Computed values

AlBr2I/Al3Ti(110) (Al-terminated) by r²SCAN+rVV10//rev-vdW-DF2 (remark: the same calculation in rev-vdW-DF2 missed its lab check on binding energies) → adsorption Gibbs free energy ΔG_ads(T, p) at T = 200 °C and p = 10 Pa, harmonic approximation -0.98 eV, adsorption Gibbs free energy ΔG_ads(T, p) at T = 300 °C and p = 10 Pa, harmonic approximation -0.71 eV, adsorption Gibbs free energy ΔG_ads(T, p) at T = 400 °C and p = 10 Pa, harmonic approximation -0.44 eV
adsorbate-free Si(001)-(2x1), band of the bend of SiH bonded to two Cl and Si (the lower in wavenumber of 2 such; one mode per cell) at the reacting site after the step SiH2Cl2(g) → SiHCl2* + H* (at the two atoms of one dimer (bare Si and bare Si)), 2.4 nm² cell by rev-vdW-DF2 (remark: the product may have lower forms) → harmonic normal-mode frequency 712 cm-1
(0001) face of bare ruthenium, ordered monolayer of the phosphonic acid C2H7O3P (R-PO(OH)2 → RPO3H* + ½ H2, R = ethyl), 3.97 molecules per nm², 1 per cell by rev-vdW-DF2 (remark: not checked against measurements) → SAM formation energy per molecule vs the unfunctionalized surface and gas-phase precursor (negative if exothermic) -2.15 eV, area-normalized reaction energy with respect to the uncoated substrate and the vapor (negative values favorable) -8.5 eV/nm², substrate work function before coating 5.36 eV
monoclinic hafnium dioxide, C(Hf) defect, neutral, C relaxed off the site, like an interstitial beside a vacancy, 1e20 defects/cm³, axes a < b < c by HSE06 (partly with r²SCAN force constants) + T-matrix and Boltzmann transport (remark: the same calculation in r2SCAN missed its lab check; the host's anharmonic force constants fit less well than usual) → lattice thermal conductivity κ_lat in the [100] direction at 300 K 9.70 W/m·K, b-axis lattice thermal conductivity κ_lat at 300 K 10.0 W/m·K, κ_lat normal to the ab plane at 300 K 8.50 W/m·K
the gas-phase dissociation RhMeF⁻ → RhMe + F⁻ by ωB97M-V//ωB97X-D3(BJ) (remark: not checked against measurements; a ground state's spin is unsure) → ΔE of dissociation at 0 K 2.57 eV
amorphous phase of In-Ga-Zn-O with 10:1:1 cation stoichiometry, O atom (bonded to 4 In; 2.29 Å from the defect) at interstitial H (charge +1; as a hydroxyl; nearest metals In at 2.5 Å, In at 2.6 Å, In at 2.6 Å, In at 2.9 Å and In at 3.1 Å) by LAK on r²SCAN geometries (remark: such values missed their lab check; a learned potential made the glass; the sign means little, as η is near 1) → nuclear quadrupole coupling constant C_Q of ¹⁷O 1.70 MHz
unsupported (-101) nanosheet comprising 8 cationic layers of m-ZrO2 (P21/c), with 4 H2O taken up on each face per 35 Å² cell by r²SCAN+rVV10 (remark: not checked against measurements) → expansion (+) or contraction (−) of the 1–2 cation layer spacing relative to bulk (numbering starts at the outermost layer, both faces averaged) -3.8 %, expansion (+) or contraction (−) of the 2–3 cation layer spacing relative to bulk (numbering starts at the outermost layer, both faces averaged) 1.4 %, expansion (+) or contraction (−) of the 3–4 cation layer spacing relative to bulk (numbering starts at the outermost layer, both faces averaged) 0.4 %, expansion (+) or contraction (−) of the 4–5 cation layer spacing relative to bulk (numbering starts at the outermost layer, both faces averaged) -0.2 %
gas-phase dissociation CH2SiMe3 → SiMe3 + CH2, parent molecule: trimethylsilylmethyl radical by PBE0-D3(BJ)//ωB97X-D3(BJ) (remark: not checked against measurements) → bond strength (BDE, 0 K) 4.24 eV
amorphous SiO2 with 4.1 OH per nm², reaction O-SiH2(NEt2)* + H2O → O-SiH2(OH)* + HNEt2 (co-reactant's ligand exchange; following O-H* + SiH2(NEt2)2 → O-SiH2(NEt2)* + HNEt2; the grafted Si is bonded to one O of the surface), 1.45 nm² cell by HSE06-D3(BJ)//r²SCAN+rVV10 (remark: not checked against measurements; one patch of a glass that a learned potential made) → reactant adsorption energy (negative if bound) -0.40 eV, reaction energy ΔE, separated reactants → separated products -0.22 eV
amorphous In-Ga-Zn oxide (In:Ga:Zn = 5:1:3), In atom (bonded to 6 O at 2.11 to 2.40 Å) (the higher in coupling of 2 such), defect-free, quenched sample 1 by r²SCAN with semicore states (remark: such values missed their lab check, which had only other elements; a learned potential made the glass) → quadrupole coupling constant C_Q of ¹¹⁵In 116 MHz
polar o-phase of HfO2 (Pca2_1) with Si substituting 3.12% of the cations and 1.56% of the O sites left vacant without charge compensation, stress-free, one quasi-random Hf31SiO63 cell, uniform polarization reversal with the polar and spacer layers swapping roles by GGA-PBEsol (remark: not checked against measurements) → energy of the polarization-reversed state with respect to the starting state, for a fixed dopant arrangement 25.4 meV per formula unit, half of the polarisation reversal 2P_s along the c-axis 50.2 μC cm⁻²
reaction Ti(N(CH3)2)2Cl2* → Ti(N(CH3)2)Cl2* + N(CH3)2* on Al-terminated γ-TiAl(110) by optB88-vdW//rev-vdW-DF2 (remark: this method puts whole depositions too far uphill) → Δ_rE for separately adsorbed species 0.05 eV
polar orthorhombic (Pca21) ZrO2 with La on 6.25% of the cation sites and Mo on 3.12% of the cation sites, stress-free, one quasi-random Zr29La2MoO64 cell, single domain, axis 1 the long one and 3 along the polarization as counted from fluorite by r²SCAN (remark: not checked against measurements) → piezoelectric strain coefficient d33 -2.1 pm/V, piezoelectric strain coefficient d31 -7.6 pm/V, piezoelectric strain coefficient d32 -3.1 pm/V, piezoelectric strain coefficient d15 -6.6 pm/V, piezoelectric strain coefficient d24 9.1 pm/V, d33,f with in-plane substrate clamping, along c -4.89 pm/V
bare TiN(100), reaction [C5H7O2]* + WF6 → F* + [C5H7O2]WF5* at a full inhibitor layer of acetylacetone (enol) (bound by Hacac → C5H7O2* + ½ H2; 3.4 per nm²), less one molecule per cell,, 1.78 nm² cell, gas at 10 Pa by transition-state theory on r²SCAN+rVV10 (remark: not checked against measurements; from a constrained structure, not a true saddle; its electronic state is in doubt; the adsorbed precursor is ionized, so this holds only at about one per cell; with estimated vibrations) → log10 A (s⁻¹), reaction from the adsorbed state, 400 °C 12.1, log10 of the first-order rate constant for reaction of the adsorbed species, in s⁻¹, at 400 °C 8.5
Re substituting for Zr in free-standing monolayer 1T-ZrS2 by r²SCAN+rVV10 (remark: such values missed their lab check) → transition level ε(2+/+) measured from the VBM -0.18 eV, transition level ε(2+/+) measured down from the CBM 1.71 eV, CTL (+2/+1) w.r.t. vacuum -6.98 eV, transition level ε(+/0) measured from the VBM 0.10 eV, transition level ε(+/0) measured down from the CBM 1.44 eV, CTL (+1/0) w.r.t. vacuum -6.70 eV
amorphous phase of In-Ga-Zn-O with 2:1:2 cation stoichiometry, Ga atom (bonded to 5 O at 1.90 to 1.95 Å), defect-free, quenched sample 3 by HSE06 on r²SCAN geometries (remark: such values missed their lab check; a learned potential made the glass) → ⁷¹Ga C_Q 19.7 MHz